## interstitial H in amorphous Ga-Sn-Zn oxide (Ga:Sn:Zn = 1:2:4), mean over sites
HSE06 results
remark: a learned potential made the glass; not checked against measurements; the RPA puts such levels lower in energy
(+/-) CTL below the CBM: -0.37 eV
CTL (+1/-1) depth from the CBM, including any downhill hop at each charge: -0.37 eV
(+1/-1) transition level below the conduction band minimum (only hydride configurations counted for charge -1): -0.89 eV

## an O vacancy in amorphous Ga-Zn oxide (Ga:Zn = 5:1), 174-atom sample no. 4
HSE06 (relaxed in HSE06) results
remark: a learned potential made the glass; not checked against measurements; the RPA puts such levels lower in energy
E_CBM − ε(+2/0), each charge state in its own ground-state site: 0.59 eV

## Nb_N defect in a freestanding h-BN monolayer
HSE06 results
remark: the same atoms are lower as another defect; the conduction band edge is a weakly bound state; such values missed their lab check
(+/0) CTL below the CBM: 3.91 eV
(0/-) CTL below the CBM: 1.35 eV

## self-trapped holes (a peroxide at charge +2) in amorphous InGaZnO4 (cooled at 3 K/ps), on atoms within a few Å of an O site at the top of the valence band, originally bonded to Ga at 1.86 Å, Zn at 2.01 Å, Ga at 2.08 Å, Zn at 2.16 Å
HISS results
remark: a learned potential made the glass; not checked against measurements, and a related check on crystals missed; one site in one model
(2+/0) CTL below the CBM: 1.98 eV
(2+/0) CTL above the VBM: 1.50 eV